| crystal | symmetry | theory | mean Bader basin volume (Ca) [Å³] | mean Bader basin volume (Te) [Å³] | mean Bader basin volume (At) [Å³] |
|---|---|---|---|---|---|
| Ca2TeAt2 | P-3m1 | r2SCAN+rVV10 | 14.9 | 49.9 | 56.2 |